Computed values

Q: What does harmonic transition-state theory on rev-vdW-DF2 give for the surface reaction HCOOH_ads → COOH_ads + H_ads on Mo(110) with 10.7 × 10¹⁴ cm⁻² of preadsorbed CO (slab cell with a surface area of 1.12 nm²) (remark: this method missed its lab check on clean surfaces' barriers; the barrier may be too high, as the path starts above the reactants' lowest state)?
A: The log10 of the forward rate constant in s⁻¹ at 200 °C is 5.3, the log10 of the forward rate constant in s⁻¹ at 300 °C is 6.7, the log10 of the forward rate constant in s⁻¹ at 400 °C is 7.7 and the log10 of the reverse reaction rate per site in s⁻¹ at unit coverages and 300 °C is 2.5.

Task: estimate the harmonic transition-state theory on r2SCAN+rVV10//rev-vdW-DF2 result for the reaction Rh(Me-amd)(CO)2* → Rh(Me-amd)(CO)* + CO* on Rh(111) precovered with 10.2 H per nm² (1.57 nm² cell, Me-amd: N,N'-dimethylacetamidinate) (remark: the same calculation in rev-vdW-DF2 missed its lab check on clean surfaces' barriers; a ligand is bound by another atom than usual; the slab's lower magnetic state isn't used; may be too fast, as any rise to the separated fragments isn't counted).
Answer: log10 of the forward rate constant in s⁻¹ at 200 °C 10.8, log10 of the forward rate constant in s⁻¹ at 300 °C 11.1 and log10 of the forward rate constant in s⁻¹ at 400 °C 11.4

Task: estimate the harmonic transition-state theory on RPBE//rev-vdW-DF2 result for the surface step Ir(acac)3* → Ir(CH3C(O)CC(CH3)O)(acac)2* + H* on a slab of Ir(111) carrying 15.5 preadsorbed Zn atoms per nm² (1.61 nm² cell, acac: acetylacetonate) (remark: the barrier may be too high, as the path starts above the reactants' lowest state; may be too fast, as any rise to the separated fragments isn't counted; the reactant is unbound in this method, so this means little).
Answer: log10 of the forward rate constant in s⁻¹ at 200 °C -36.2, log10 of the forward rate constant in s⁻¹ at 300 °C -28.0 and log10 of the forward rate constant in s⁻¹ at 400 °C -22.2

Q: What does harmonic transition-state theory on r2SCAN+rVV10//rev-vdW-DF2 give for the surface reaction NH3_ads → NH2_ads + H_ads on Ru(0001) with 5.9 × 10¹⁴ cm⁻² of preadsorbed C2H5 (slab cell with a surface area of 1.02 nm²) (remark: the same calculation in rev-vdW-DF2 missed its lab check on clean surfaces' barriers)?
A: The log10 of the forward rate constant in s⁻¹ at 200 °C is 2.2, the log10 of the forward rate constant in s⁻¹ at 300 °C is 4.1, the log10 of the forward rate constant in s⁻¹ at 400 °C is 5.5, the log10 of the reverse reaction rate per site in s⁻¹ at unit coverages and 300 °C is 2.1 and the log10 of the probability of reaction per impinging gas molecule at 300 °C, provided the layer does not block it is -7.3.

Q: What does harmonic transition-state theory on RPBE//rev-vdW-DF2 give for the decomposition CH2CH* → CH2* + CH* on θ-CuAl2(101) with Al/Cu termination (remark: the barrier may be too low, as DFT didn't follow the whole path)?
A: The log10 of the forward rate constant in s⁻¹ at 200 °C is -2.1, the log10 of the forward rate constant in s⁻¹ at 300 °C is 0.5, the log10 of the forward rate constant in s⁻¹ at 400 °C is 2.3 and the log10 of the reverse reaction rate per site in s⁻¹ at unit coverages and 300 °C is 7.5.

Q: What does harmonic transition-state theory on r2SCAN+rVV10//rev-vdW-DF2 give for the reaction TiBr* + H* → Ti* + HBr* on Si/Ti-terminated C54-TiSi2(131) (axes a < b < c) (remark: the same calculation in rev-vdW-DF2 missed its lab check on barriers; no saddle, and the path may rise further)?
A: The log10 of the forward rate constant in s⁻¹ at 200 °C, per site at unit coverages is -11.8, the log10 of the forward rate constant in s⁻¹ at 300 °C, per site at unit coverages is -7.2 and the log10 of the forward rate constant in s⁻¹ at 400 °C, per site at unit coverages is -4.0.

Q: What does harmonic transition-state theory on RPBE//rev-vdW-DF2 give for the AlH(CH3)2Cl* + TiCl3* → Ti(CH3)Cl3* + AlH(CH3)Cl* step on the (110) surface of Al3Ti with Al termination (remark: a lower path, on which other bonds change too, may exist)?
A: The log10 of the forward rate constant in s⁻¹ at 200 °C, per site at unit coverages is 1.6, the log10 of the forward rate constant in s⁻¹ at 300 °C, per site at unit coverages is 3.4, the log10 of the forward rate constant in s⁻¹ at 400 °C, per site at unit coverages is 4.7 and the log10 of the reverse reaction rate per site in s⁻¹ at unit coverages and 300 °C is 0.6.

Task: estimate the harmonic transition-state theory on optB88-vdW//rev-vdW-DF2 result for the reaction Ru(dmbd)(CO)* → Ru(dmbd)* + CO* on Al/Ru-terminated RuAl(110) (dmbd: 2,3-dimethylbutadiene) (remark: the same calculation in rev-vdW-DF2 missed its lab check on barriers).
Answer: log10 of the forward rate constant in s⁻¹ at 200 °C 10.9, log10 of the forward rate constant in s⁻¹ at 300 °C 11.4, log10 of the forward rate constant in s⁻¹ at 400 °C 11.8 and log10 of the reverse reaction rate per site in s⁻¹ at unit coverages and 300 °C 8.0

Task: estimate the harmonic transition-state theory on r2SCAN+rVV10//rev-vdW-DF2 result for the reaction SiH4* → SiH3* + H* on Si-terminated MnP-type RhSi(011) (axes b < a < c) precovered with 12.6 Si per nm² (1.58 nm² cell) (remark: the same calculation in rev-vdW-DF2 missed its lab check on clean surfaces' barriers; the search may have missed a lower arrangement of the layer).
Answer: log10 of the forward rate constant in s⁻¹ at 200 °C 8.3, log10 of the forward rate constant in s⁻¹ at 300 °C 8.8, log10 of the forward rate constant in s⁻¹ at 400 °C 9.1, log10 of the reverse reaction rate per site in s⁻¹ at unit coverages and 300 °C 1.3 and log10 of the reactive sticking probability at 300 °C -2.9

Task: estimate the harmonic transition-state theory on r2SCAN+rVV10//rev-vdW-DF2 result for the reaction MoCl4* → MoCl3* + Cl* on Si-terminated tetragonal MoSi2(112) precovered with 16.9 Si per nm² (1.24 nm² cell) (remark: the same calculation in rev-vdW-DF2 missed its lab check on clean surfaces' barriers; the surface itself rearranges; the layer rearranges into a lower form than its reference; the layer has a lower arrangement that the search missed; counts from the reactant's rearranged layer; the barrier may be too low, as DFT didn't follow the whole path; may be too fast, as any rise to the separated fragments isn't counted).
Answer: log10 of the forward rate constant in s⁻¹ at 200 °C 12.6, log10 of the forward rate constant in s⁻¹ at 300 °C 12.7 and log10 of the forward rate constant in s⁻¹ at 400 °C 12.8

Q: What does harmonic transition-state theory on RPBE//rev-vdW-DF2 give for NH3* + Cl* → NH2* + HCl* on Al-terminated D0₂₃-ZrAl3(110)?
A: The log10 of the forward rate constant in s⁻¹ at 200 °C, per site at unit coverages is -2.7, the log10 of the forward rate constant in s⁻¹ at 300 °C, per site at unit coverages is -0.1, the log10 of the forward rate constant in s⁻¹ at 400 °C, per site at unit coverages is 1.7 and the log10 of the reverse reaction rate per site in s⁻¹ at unit coverages and 300 °C is 6.8.

Task: estimate the harmonic transition-state theory on optB88-vdW//rev-vdW-DF2 result for the surface reaction Al(CH3CH(CH2)CH3)3F(ads) → Al(CH3CH(CH2)CH3)2F(ads) + CH3CH(CH2)CH3(ads) on IrAl(110) with mixed Al/Ir termination (remark: the same calculation in rev-vdW-DF2 missed its lab check on barriers; a bond is so stretched that an adsorbate may be little more than its pieces; the path may not begin at the reactant's pose; DFT didn't follow the whole path).
Answer: log10 of the forward rate constant in s⁻¹ at 200 °C 4.9, log10 of the forward rate constant in s⁻¹ at 300 °C 6.2, log10 of the forward rate constant in s⁻¹ at 400 °C 7.1 and log10 of the reverse reaction rate per site in s⁻¹ at unit coverages and 300 °C -2.1

Task: estimate the harmonic transition-state theory on r2SCAN+rVV10//rev-vdW-DF2 result for dissociation of adsorbed WO2Cl2 into WO2Cl* and Cl* on Si-terminated WSi2(112) (tetragonal phase) bearing 4.8 CH3 per nm² (slab cell with a surface area of 1.24 nm²) (remark: the same calculation in rev-vdW-DF2 missed its lab check on clean surfaces' barriers; the surface itself rearranges; the layer rearranges into a higher form than its reference, and a lower one may exist; the barrier may be far too high, as the path may not begin at the reactant's lowest pose; the saddle has no imaginary mode on a rigid slab; may be too fast, as any rise to the separated fragments isn't counted).
Answer: log10 of the forward rate constant in s⁻¹ at 200 °C -2.1, log10 of the forward rate constant in s⁻¹ at 300 °C 0.5 and log10 of the forward rate constant in s⁻¹ at 400 °C 2.4

Q: What does harmonic transition-state theory on RPBE//rev-vdW-DF2 give for the reaction CN* → C* + N* on Si-terminated HfSi(210) (axes b < c < a) (remark: the surface itself rearranges)?
A: The log10 of the forward rate constant in s⁻¹ at 200 °C is 3.2, the log10 of the forward rate constant in s⁻¹ at 300 °C is 4.9, the log10 of the forward rate constant in s⁻¹ at 400 °C is 6.2 and the log10 of the reverse reaction rate per site in s⁻¹ at unit coverages and 300 °C is 4.4.

Q: What does harmonic transition-state theory on optB88-vdW//rev-vdW-DF2 give for *Al(CH3)F → *Al(CH3) + *F on Ni2Al3(10-11) (Al-terminated) (remark: the same calculation in rev-vdW-DF2 missed its lab check on barriers)?
A: The log10 of the forward rate constant in s⁻¹ at 200 °C is 9.6, the log10 of the forward rate constant in s⁻¹ at 300 °C is 10.3, the log10 of the forward rate constant in s⁻¹ at 400 °C is 10.7 and the log10 of the reverse reaction rate per site in s⁻¹ at unit coverages and 300 °C is 7.4.